Calculated properties

Crystal; System; Method; Remark; Transition level above valence band of amorphous La2O3 (0/-2) [eV]
missing O atom with S added, near the boundary of amorphous La2O3 on amorphous SiO2; depth in a-La2O3 = 1.8 Å, relative to interface 1; TASK; "one site in one model; the glass itself may hold the carrier; the defect moves or rebonds away from this site; includes a wider rearrangement of the stack; its depth differs with its charge; a broken-symmetry spin state; the same calculation in HSE06 missed its lab check"; 4.51